Computed values

Within r²SCAN, a rhodium dopant on a magnesium site in orthorhombic magnesium silicon nitride (space group Pna21) (1-in-8 replacement) is found to have a total spin magnetic moment of the cell of 1 μ_B and a largest on-site spin moment of 0.616 μ_B.